First-principles data

According to r²SCAN+SOC, IrAsS4 in C2/m (remark: The undoped crystal's own electrons and holes change the coefficient by 10 μV/K or more up to 10¹⁹ per cm³ at 600 K and up to 10²⁰ at 900 K, and the second set's often at heavier doping and lower temperature too. Those values, of which some even have their sign reversed, hang on the gap, and on giving electrons and holes the same relaxation time. r2SCAN usually makes a gap too narrow. HSE06 gives these bands a gap of 0.91 eV) has a Seebeck coefficient S of the undoped material at 300 K along the principal axis of lowest conductivity of -23 μV K⁻¹ and a Seebeck coefficient S of the undoped material at 600 K along the principal axis of lowest conductivity of 19 μV K⁻¹.
According to r²SCAN+SOC, CuAgBa2S2F2 in P-4m2 has a thermoelectric power of the undoped crystal at 900 K of -641 μV K⁻¹.
According to r²SCAN+SOC, ordered Hg0.25Cd0.75S in Pmn2_1 has an undoped a-axis Seebeck coefficient at 600 K of -733 μV K⁻¹, a S_b (undoped, 600 K) of -730 μV K⁻¹ and an intrinsic c-axis thermopower at 600 K of -783 μV K⁻¹.
At the r²SCAN+SOC level, ZrGeTe4 in Cmc21 (remark: The undoped crystal's own electrons and holes change the coefficient by 10 μV/K or more up to 10¹⁹ per cm³ at 600 K and up to 10¹⁹ at 900 K, and the second set's often at heavier doping and lower temperature too. Those values, of which some even have their sign reversed, hang on the gap, and on giving electrons and holes the same relaxation time. r2SCAN usually makes a gap too narrow. HSE06 gives these bands a gap of 0.62 eV) shows an intrinsic c-axis thermopower at 900 K of 19 μV K⁻¹.
According to HSE06+SOC, Ag4SO4Te in P2_13 has a thermoelectric power of the undoped crystal at 900 K of -891 μV K⁻¹.
According to HSE06+SOC, Al2GaCu3Se6 in C2 has an intrinsic thermopower along the most conductive direction at 900 K of -715 μV K⁻¹, a Seebeck coefficient α without doping (second most conductive axis, T = 900 K) of -675 μV K⁻¹ and a Seebeck coefficient S of the undoped material at 900 K along the principal axis of lowest conductivity of -727 μV K⁻¹.
According to r²SCAN+SOC, Ti2Pr2O5S2 in I4/mmm (remark: The undoped crystal's own electrons and holes change the coefficient by 10 μV/K or more up to 10¹⁸ per cm³ at 900 K, and the second set's often at heavier doping and lower temperature too. Those values hang on the gap, and on giving electrons and holes the same relaxation time. r2SCAN usually makes a gap too narrow. In the DFT code and without spin-orbit coupling, HSE06 gives these bands a gap of 2.05 eV) has an undoped a-axis Seebeck coefficient at 600 K of 17 μV K⁻¹.
According to HSE06+SOC, Ga2Th in P6/mmm has an undoped a-axis Seebeck coefficient at 300 K of -36 μV K⁻¹, an undoped a-axis Seebeck coefficient at 600 K of -61 μV K⁻¹, an undoped a-axis Seebeck coefficient at 900 K of -70 μV K⁻¹, an intrinsic c-axis thermopower at 300 K of -50 μV K⁻¹, an intrinsic c-axis thermopower at 600 K of -86 μV K⁻¹ and an intrinsic c-axis thermopower at 900 K of -102 μV K⁻¹.
At the r²SCAN+SOC level, MgCa2Sb2 in Cmc2_1 (remark: The undoped crystal's own electrons and holes change the coefficient by 10 μV/K or more up to 10¹⁸ per cm³ at 900 K, and the second set's often at heavier doping and lower temperature too. Those values hang on the gap, and on giving electrons and holes the same relaxation time. r2SCAN usually makes a gap too narrow. HSE06 gives these bands a gap of 0.85 eV) shows an undoped a-axis Seebeck coefficient at 300 K of -969 μV K⁻¹ and an intrinsic c-axis thermopower at 300 K of 802 μV K⁻¹.
At the HSE06+SOC level, Ba3Si2As4 in C2/c shows a thermoelectric power of the undoped crystal at 600 K of -701 μV K⁻¹.
According to HSE06+SOC, Sr3TeS2 in P-3m1 has an undoped a-axis Seebeck coefficient at 900 K of -311 μV K⁻¹ and an intrinsic c-axis thermopower at 900 K of -1310 μV K⁻¹.